At the DFT (LDA) level, a (11-20)-oriented AlSc2YN4 surface (space group R3m) (7.9 Å thick film) shows a CBM depth below vacuum of 2.92 eV.
At the PET-OMat-S (machine-learned potential) level, Ni2AlAs (space group Pmn21) shows a min. optical phonon freq. at Γ (imag. as negative) of 115.2 cm⁻¹.